{"compound": "PdNi3Si2", "space_group": "P-3m1", "system": "at p = 4.5 GPa", "method": "GGA-PBE", "dilatation ΔV/V [%]": -2.301}
{"compound": "ReIrCu2N6", "space_group": "R-3", "system": "at p = 12 GPa", "method": "GGA-PBEsol", "dilatation ΔV/V [%]": -4.248}